Task: estimate the DFT-r2SCAN result for the (10-10) surface of WMo2 in P-3m1 (11.5 Å film) (remark: doubtful: it includes the strain energy of another functional's geometry).
Answer: E_surf 3.25 J/m2

Task: estimate the MACE-MPA-0 (machine-learned potential) result for the neutral P vacancy (site 1 of 2) in tetragonal LaYP2O8 in I-4m2 (36-atom cell, chemical potentials of the pure elements).
Answer: formation energy 12.00 eV

Q: What does DFT-PBEsol give for a triclinic scandium tantalate(010) slab in P-1 (5.1 Å thick layer)?
A: The calculated E_g is 2.68 eV.

Task: estimate the DFT-PBE result for the (11-20) surface of Ga4PAs3 in R3m (6.0 Å film).
Answer: VBM depth below vacuum 5.10 eV